Computed values

A neutral Ge-on-Mo antisite (site 2 of 3) in Nb6Mo5Ge (C2/m) (24-atom cell, from the pure elements) was studied in r²SCAN+SOC (remark: doubtful: it includes the strain energy of another functional's geometry), where its ΔE_f equals -0.1 eV.

A neutral platinum antisite on the zirconium site in Pt1 Si1 Zr4 (P4/mcc) (24-atom cell, from the pure elements) was studied in r²SCAN+rVV10+SOC, where its ΔE_f equals -0.2 eV.

A neutral palladium vacancy in Mn1 P1 Pd1 (P4/nmm) (24-atom cell, from the pure elements) was studied in HSE (remark: doubtful: it includes the strain energy of another functional's geometry), where its ΔE_f equals 1.2 eV.

Within MS-PBEl, a neutral copper antisite on the nickel site in Ba2 Cu1 Ni1 (R3m) (28-atom cell, from the pure elements) (remark: doubtful: it includes the strain energy of another functional's geometry) is found to have a ΔE_f of -0.2 eV.

Within GGA-PBEsol, a neutral tantalum vacancy (6-fold site) in N3 Ta2 W1 (P3) (36-atom cell, from the pure elements) is found to have a ΔE_f of 0.3 eV.

A neutral rhodium vacancy (site 2 of 3) in Pd1 Rh3 Y4 (P4/mmm) (32-atom cell, from the pure elements) was studied in PET-MAD-S 1.6 (machine-learned potential), where its ΔE_f equals 1.9 eV.

Within GGA-PBEsol, a neutral nickel antisite on the platinum site in Al3 Hf3 Ni1 Pt2 (P31m) (27-atom cell, from the pure elements) is found to have a ΔE_f of 1.2 eV.

A neutral Cd-on-Te antisite (next to 2 Cd and 4 Pb) in PbCdSTe (Pmm2) (32-atom cell, from the pure elements) was studied in rVV10, where its ΔE_f equals 1.0 eV.

Within LDA, a neutral hydrogen interstitial in In2 Zn1 Zr3 (P4/mmm) (24-atom cell, from the pure elements) (remark: doubtful: it includes the strain energy of another functional's geometry) is found to have a ΔE_f of -0.3 eV.

Within r²SCAN, a neutral silver vacancy in Ag1 Cu4 Sn1 (F-43m) (24-atom cell, from the pure elements) is found to have a ΔE_f of 0.7 eV.

A neutral zinc vacancy in Al2 Pt5 Zn1 (Cmmm) (32-atom cell, from the pure elements) was studied in r²SCAN, where its ΔE_f equals 2.0 eV.

A neutral oxygen vacancy in Ge1 O2 (I-42d) (24-atom cell, Ge-rich) was studied in rev-vdW-DF2, where its ΔE_f equals 0.4 eV.